TiMoC (titanium molybdenum carbide) (#156) by DFT (LDA) (remark: doubtful: it includes the strain energy of another functional's geometry) -> formation enthalpy -0.49 eV/atom
In4AlAs5 (I-4m2) by PET-OMat-S+D3(BJ) (machine-learned potential) -> formation enthalpy -0.20 eV/atom
Si5C (#119) by DFT-PBEsol -> formation enthalpy 0.23 eV/atom
PtLiAgH2 (platinum lithium silver hydride) (#15) by DFT-PBEsol -> formation enthalpy -0.21 eV/atom
TaW2MoS8 (P1) by r2SCAN+rVV10 (remark: doubtful: it includes the strain energy of another functional's geometry) -> formation enthalpy -1.06 eV/atom
TaZr2C2N (#139) by PET-MAD-S 1.6 (machine-learned potential) -> formation enthalpy -1.15 eV/atom
TiHfBN (#160) by DFT-PBEsol (remark: doubtful: it includes the strain energy of another functional's geometry) -> formation enthalpy -1.28 eV/atom
ordered W0.5Mo0.5Se2 (#51), isolated sheet, 1 ML by DFT (LDA) (remark: doubtful: it includes the strain energy of another functional's geometry) -> formation enthalpy -0.62 eV/atom
Cs2CdF4 (cesium cadmium fluoride) (#139) by PBE+D3(BJ) -> formation enthalpy -2.76 eV/atom
GeSb2Se2Te2 (#160) by optB86b-vdW -> formation enthalpy -0.18 eV/atom
Pt3PdSe4S4 (#2) by DFT-PBEsol -> formation enthalpy -0.29 eV/atom
ZrTi2SnS8 (zirconium titanium tin sulfide) (#6) by PBE+D3(BJ) -> formation enthalpy -1.23 eV/atom